First-principles data

r²SCAN run on Au₃Al₂RhS₆ (C2/m) finished: density = 6.805 g/cm³, mean distance to the nearest neighbour = 2.322 Å, lattice constant a = 6.107 Å, lattice constant b = 10.59 Å, lattice constant c = 7.390 Å, β of the conventional cell = 106.3 °
HSE06+D3(BJ) run on VTaCSe₂ (P3m1), +1.5% (112̄0) biaxial strain, out-of-plane dimension fixed finished: calculated band gap = 0.0 eV
HSE06 run on SrIn4Bi2 (C2/m), on the lattice of BaIn4Bi2 finished: calculated band gap = 0.0 eV
PBEsol run on SrAu₂In (R3̄m) (remark: without LO-TO splitting) finished: highest zone-center phonon = 150 cm⁻¹
OFR2 run on VWNbRu (F4̄3m), in the unit cell of VWMoRu finished: density of states within about 0.2 eV of the Fermi level = 0.626 states/eV per atom
rVV10 run on Re₃Se₄Te₂ (P3̄m1) finished: density of states within about 0.2 eV of the Fermi level = 0.814 states/eV per atom
BLYP run on calcium magnesium nitride (CaMg₂N₂) (P3̄m1), uniaxial strain ∥ [0001]: -2.25%, transverse dimensions constant finished: energy relative to the unstrained cell = 3.896 meV/atom, uniaxial stress, positive in tension = -4.000 GPa
N12 run on Sn₄PbGeS₂Te₄ (Cm) finished: volume = 29 Å³ per atom
AM05+SOC run on PtRu₃ (Pm3̄m) finished: formation energy = 0.1 eV per atom
MS1 run on NaLaHf2O6 (R3) finished: electron effective mass = 1.73 electron masses
HSE06 run on manganese telluride (MnTe) (I4̄m2) finished: magnetic moment = 0.0 μB per atom
PET-OMAD-S (machine-learned potential) run on TiRhSi (P63/mmc) finished: shear modulus (Hill average) = 37.41 GPa, Young's modulus (Hill average) = 105.2 GPa, elastic constant C11 = 314.9 GPa, elastic constant C12 = 174.4 GPa, elastic constant C13 = 128.2 GPa, elastic constant C33 = 232.5 GPa